Calculated properties

r²SCAN+rVV10 gives In4W6N9 in R3m a density of 11.85 g/cm³, an energy above the lowest-energy combination of other phases of 19 meV atom⁻¹, a cohesive energy (E_coh) of 5.95 eV atom⁻¹ and a DOS at the Fermi level of 0.28 per eV per atom.

r2SCAN gives Ni1 Pd3 Pt2 in P4/mmm a volume of 14 Å³/atom.

r2SCAN gives Cs2 F2 H4 K1 Y1 in I4/mmm a formation energy from the elements of -1.5 eV atom⁻¹.

r2SCAN predicts that a (100)-oriented surface of rock-salt calcium sulphide has a surface energy γ of 0.5 J/m^2.

RPBE gives the (001) surface of Pd13Be11Ga2 in P4/mmm an energy of adsorption of CH₃ (GGA-RPBE) of 0.24 eV and a relative adsorption energy E_ad(C) − E_ad(CH₃) at the RPBE level of 3.77 eV.

r²SCAN+rVV10 gives Cs4 N8 P1 Ta1 V2 in I4̄2d a formation energy from the elements of -1.0 eV atom⁻¹.

r2SCAN gives Co3NiAs8 in Cm a formation energy from the elements of -0.3 eV atom⁻¹.

r²SCAN+U gives Li3FeAl2O6 in C2/m a net magnetic moment μ of 0.0 μ_B/atom.